We ran HSE06+D3(BJ) on Pb at the Sn position (Pb_Sn) (site 2 of 3) in S6Se2Sn3V in P2/m (1 in every 6 substituted) and found that its density of states within about 0.4 eV of the Fermi energy is 0.161 states/eV per atom, its spin polarisation of the electronic states near the Fermi level is 19.76 %, its total spin moment per cell is 2.181 Bohr magnetons and its highest spin magnetic moment among all atomic sites is 1.176 Bohr magnetons.